Simulation summary

Crystal & Symmetry & Theory & Bulk elastic modulus [GPa] \\
\hline
TiHfC2 (titanium hafnium carbide) & I41/amd, tetragonal & PET-OMAD-S (machine-learned potential) & 253 \\
BGaInP3 & P3m1, trigonal & PET-OMAD-S (machine-learned potential) & 85 \\
KYS2 (potassium yttrium sulfide) & R-3m, rhombohedral & PBEsol & 47 \\
Cu2InAlO4 (copper indium aluminum oxide) & R-3m, rhombohedral & PBEsol & 152 \\